Computed values

HfZrO₄ (No. 2), Be_{Zr}, atomically ordered alloy
functional: DD-RSH-CAM
remark: this charge state isn't settled
r_min(Be–O), charge state q = +2: 1.56 Å
displacement of Be from the lattice site in charge state +2: 1.13 Å
r_min(Be–O), charge state q = +1: 1.52 Å
displacement of Be from the lattice site in charge state +1: 1.27 Å
r_min(Be–O), charge state q = -2: 1.52 Å
displacement of Be from the lattice site in charge state -2: 1.07 Å